At the DFT (r2SCAN) level, MnTiO4 (I41md) shows a density of 4.71 g/cc, a formation energy with respect to competing phases of 27 meV atom⁻¹ and a cohesive energy (E_coh) of 5.85 eV atom⁻¹. According to DFT (r2SCAN), Ca2CN (C2/m) has a density of 2.49 g/cc, a formation energy with respect to competing phases of 39 meV atom⁻¹ and a cohesive energy (E_coh) of 4.82 eV atom⁻¹. According to DFT (r2SCAN), KGeIO6 (P312) has a density of 4.20 g/cc, a formation energy with respect to competing phases of 6 meV atom⁻¹ and a cohesive energy (E_coh) of 3.71 eV atom⁻¹. According to r²SCAN+rVV10, Gd2PBr2 (P3m1) has a density of 6.08 g/cc, a cohesive energy (E_coh) of 4.97 eV atom⁻¹ and a density of states at the Fermi level of 0.28 per eV per atom. At the r²SCAN+rVV10 level, CsTl4Br5 (P4/mmm) shows a density of 6.96 g/cc, a formation energy with respect to competing phases of 9 meV atom⁻¹ and a cohesive energy (E_coh) of 2.93 eV atom⁻¹. According to DFT (PBE), La2InGe2 (P4/mbm) has a density of 6.69 g/cc, a formation energy with respect to competing phases of -34 meV atom⁻¹, a cohesive energy (E_coh) of 4.42 eV atom⁻¹ and a density of states at the Fermi level of 0.52 per eV per atom. According to r²SCAN+rVV10, tetragonal BiOBr has a density of 8.05 g/cc and a formation energy with respect to competing phases of -89 meV atom⁻¹. As measured, it has a density of 8.082 g/cm³ (tetragonal, E0_1 type). According to r²SCAN+rVV10, CsAcO2 (R-3m) has a density of 7.23 g/cc, a formation energy with respect to competing phases of -64 meV atom⁻¹ and a cohesive energy (E_coh) of 5.38 eV atom⁻¹. At the DFT (PBE) level, Cs2BaCl4 (I-42d) shows a density of 3.60 g/cc, a formation energy with respect to competing phases of 42 meV atom⁻¹ and a cohesive energy (E_coh) of 3.53 eV atom⁻¹. Experimentally, Cs2BaCl4 (I-43d) has a density of 3.75 g/cm³ (Eu-doped). According to DFT (PBE), K4PbO4 (P-1) has a density of 3.49 g/cc and a cohesive energy (E_coh) of 3.31 eV atom⁻¹. At the DFT (r2SCAN) level, Li2ZnGe (P63/mmc) shows a density of 3.90 g/cc, a formation energy with respect to competing phases of -40 meV atom⁻¹, a cohesive energy (E_coh) of 2.51 eV atom⁻¹ and a density of states at the Fermi level of 0.08 per eV per atom. In experiments on Li2ZnGe (low-temperature β, Li2ZnSi type, P-3m1), the density is 3.77 g/cm³ (X-ray density, X-ray diffraction). At the r²SCAN+rVV10 level, MnBr3 (R-3c) shows a density of 4.79 g/cc, a cohesive energy (E_coh) of 2.84 eV atom⁻¹ and a density of states at the Fermi level of 0.294 per eV per atom. At the DFT (r2SCAN) level, CuIrNb2O8 (Imm2) shows a density of 7.08 g/cc, a formation energy with respect to competing phases of 87 meV atom⁻¹, a cohesive energy (E_coh) of 5.85 eV atom⁻¹ and a density of states at the Fermi level of 0.23 per eV per atom. According to r²SCAN+U, Fe3AlO4(OH)4 (Pm) has a density of 4.04 g/cc and a formation energy with respect to competing phases of 14 meV atom⁻¹. At the DFT (r2SCAN) level, YIr2Ga3 (P6/mmm) shows a density of 10.93 g/cc, a cohesive energy (E_coh) of 5.17 eV atom⁻¹ and a density of states at the Fermi level of 0.59 per eV per atom. At the vdW-DF3-opt2 level, HoAu4Zn2 (I4/mmm) shows a density of 14.32 g/cc, a formation energy with respect to competing phases of -3 meV atom⁻¹ and a density of states at the Fermi level of 0.42 per eV per atom.